First-principles data

1. Sc3ZrZn4 [P4/mmm]: r²SCAN average interband ε₂ between 800 and 2500 nm 18
2. CaMnCoP2 [I-4m2]: r²SCAN average interband ε₂ between 800 and 2500 nm 22
3. BaMg2PdAl [P4/mmm]: r²SCAN average interband ε₂ between 800 and 2500 nm 16
4. Y2RuAlC [P4/mmm]: r²SCAN average interband ε₂ between 800 and 2500 nm 23
5. BaRhBi [C2/m]: r²SCAN+rVV10 average interband ε₂ between 800 and 2500 nm 21
6. MgMo6S8 [R-3]: r²SCAN average interband ε₂ between 800 and 2500 nm 4.3
7. Sr2NiAuP2 [P-6m2]: r²SCAN average interband ε₂ between 800 and 2500 nm 12
8. La3P2Se [Immm]: r²SCAN+rVV10 average interband ε₂ between 800 and 2500 nm 0.24
9. V3Mo2B6 [Cmmm]: r²SCAN average interband ε₂ between 800 and 2500 nm 43
10. NaPdH3 [Pm-3m]: r²SCAN average interband ε₂ between 800 and 2500 nm 4.6
11. Cu5Al3 [Cmmm]: r²SCAN average interband ε₂ between 800 and 2500 nm 17
12. Ag2Au9Sb [P4/mmm]: r²SCAN average interband ε₂ between 800 and 2500 nm 53
13. Zr2Ru [Cmcm]: r²SCAN average interband ε₂ between 800 and 2500 nm 40
14. Sc6SbP2Se3 [C2/m]: r²SCAN average interband ε₂ between 800 and 2500 nm 16
15. NbRh2Au [Pmmn]: r²SCAN average interband ε₂ between 800 and 2500 nm 46
16. RhIr4 [I4/m]: r²SCAN average interband ε₂ between 800 and 2500 nm 56
17. ScZr3Ti2 [P-62m]: r²SCAN average interband ε₂ between 800 and 2500 nm 48
18. Hf4AlSnC2 [P-6m2]: r²SCAN average interband ε₂ between 800 and 2500 nm 26
19. HfTi2Si2 [P4/mbm]: r²SCAN average interband ε₂ between 800 and 2500 nm 27
20. ordered SrIn1.5Ga2Al0.5 [P-4m2]: r²SCAN average interband ε₂ between 800 and 2500 nm 24
21. Ca3Ta3WN8 [R-3m]: r²SCAN average interband ε₂ between 800 and 2500 nm 4.7
22. Lu5NiPb3 [P6_3/mcm]: r²SCAN average interband ε₂ between 800 and 2500 nm 31
23. Pd2Pt8Sb [C2/m]: r²SCAN average interband ε₂ between 800 and 2500 nm 73
24. cubic BaPbO3 [Pm-3m]: r²SCAN average interband ε₂ between 800 and 2500 nm 2.0
25. SrMg2Au2Ge2 [R-3m]: r²SCAN average interband ε₂ between 800 and 2500 nm 16
26. In2BiTe [Cmcm]: r²SCAN+rVV10 average interband ε₂ between 800 and 2500 nm 23
27. Zr2Ru5B2Sb [P4/mbm]: r²SCAN average interband ε₂ between 800 and 2500 nm 13
28. Co2GeAs [P21/c]: r²SCAN average interband ε₂ between 800 and 2500 nm 21
29. Pd4Cu3Te [Fmmm]: r²SCAN average interband ε₂ between 800 and 2500 nm 32
30. ScZrCSe [P-3m1]: r²SCAN average interband ε₂ between 800 and 2500 nm 16
31. Hf2TaBi [P4/mmm]: r²SCAN average interband ε₂ between 800 and 2500 nm 28
32. Y4C2Te [R-3m]: r²SCAN+rVV10 average interband ε₂ between 800 and 2500 nm 6.4